Computed values

Compound, Space group, Case, Method, Remark, Result, experiment
spinel LiCr₂O₄, -, -, a test of r2SCAN+U's magnetic order (no splitting calculated), not an altermagnet, mean altermagnetic splitting in HSE06 0.000 eV, -
monoclinic Ir₂WO₆, #13, (102) surface plane, DFT (r2SCAN), -, surface energy 1.38 J/m2, -
CaCr2Te4, Fd-3m, -, r2SCAN+rVV10, -, bulk modulus 48 GPa, -
triclinic Ag₂Cu₂O₂(SeO₃), #2, -, r2SCAN+rVV10, -, volume 13.3 Å³/atom, -
Ce2Mn3CoB12, Pmm2, -, DFT (r2SCAN), -, shear modulus 187.7 GPa; Young's modulus 436 GPa, -
monoclinic CrTiO₄, #9, -, r2SCAN+U, -, volume 9.8 Å³/atom, -
Pt3Zn5Sn2, P4/mmm, -, DFT (r2SCAN), -, formation energy -0.24 eV/atom, -
Cs2AgCu2BeF10, Cm, -, r2SCAN+U, -, formation energy -2.41 eV/atom, -
orthorhombic BiAlO₃, #19, -, DFT (r2SCAN), -, density 6.28 g/cm³; energy above competing phases 138 meV/atom; cohesive energy 5.04 eV/atom, "BiAlO3 (perovskite, R3c): density = 8.201 g/cm³ (from unit-cell volume)"
triclinic CuNiF₇, #2, -, r2SCANh, -, theoretical band gap 1.50 eV, -
hexagonal HfTiCrMn₃, #186, -, DFT (r2SCAN), -, density 8.27 g/cm³; energy above competing phases 23 meV/atom; cohesive energy 4.15 eV/atom; states at Fermi level 0.73 per eV per atom, -
tetragonal MgAu₂GeS₄, #112, -, DFT (r2SCAN), -, volume 29.5 Å³/atom, -
trigonal In₂SbTe₅, #164, -, r2SCAN+rVV10, -, formation energy -0.26 eV/atom, -
spinel CdCr2Se4, Fd-3m, -, "r2SCAN+rVV10 fit to orders, Monte Carlo", -, Curie temperature by the fit to orders 164 K, Curie temperature = 129.5 K (spinel)
Zn2SnO3(CO3), P1, -, r2SCAN+rVV10, -, volume 10.5 Å³/atom, -
wurtzite BP, P63mc, (11-20) surface, DFT (r2SCAN), -, surface energy 1.73 J/m2, -
orthorhombic Al₄CON₂, #31, -, DFT (r2SCAN), -, formation energy -1.52 eV/atom, -
Mo20O49, P1, -, r2SCAN+U, -, bulk modulus 42 GPa, -
orthorhombic Nb₂BN, #63, -, DFT (r2SCAN), -, magnetic moment 0.00 μB/atom, -
monoclinic YMo₅, #14, -, DFT (r2SCAN), -, magnetic moment 0.02 μB/atom, -
rhombohedral ruthenium(III) oxide, #167, -, DFT (r2SCAN), -, density 7.94 g/cm³; cohesive energy 5.15 eV/atom; states at Fermi level 0.415 per eV per atom, -
NaMgScWO6, R3, -, DFT (r2SCAN), -, bulk modulus 134 GPa, -
tetragonal CdZnTe₂, #122, -, hybrid DFT (HSE06), -, theoretical least direct gap 1.81 eV; theoretical band gap with spin-orbit coupling 1.52 eV, -
Pd5Ge, C2/m, -, linear response in r2SCAN, -, electron-phonon coupling λ in r2SCAN 0.21, -
rhombohedral In₆ReO₁₂, #148, -, DFT (r2SCAN), -, largest atomic moment 0.43 μB; magnetisation 0.00 T; lead of parallel spins over the best other order -1 meV per magnetic atom, -
rhombohedral NiAu₄, #166, -, DFT (r2SCAN), the magnetic order is undecided, magnetic moment 0.18 μB/atom, -
monoclinic BaRh₂Ge₂As₄, #7, -, DFT (r2SCAN), -, density 6.66 g/cm³; energy above competing phases 127 meV/atom; cohesive energy 4.10 eV/atom; states at Fermi level 0.17 per eV per atom, -
hexagonal strontium fluoride, #186, -, DFT (r2SCAN), -, magnetic moment 0.00 μB/atom, -
K14(Se3)(PO4)4, P1, (10-1) surface, DFT (r2SCAN), may be polar, surface energy 0.33 J/m2, -
hexagonal HoTi₂Al, #194, -, DFT (r2SCAN), -, density 5.51 g/cm³; energy above competing phases 353 meV/atom; states at Fermi level 0.92 per eV per atom, -
monoclinic CeScCdH₇, #12, -, r2SCAN+rVV10, -, volume 9.8 Å³/atom, -
monoclinic Al₂TiS₄, #5, -, r2SCAN+rVV10, -, density 3.13 g/cm³; energy above competing phases 55 meV/atom; cohesive energy 4.86 eV/atom; states at Fermi level 0.13 per eV per atom, -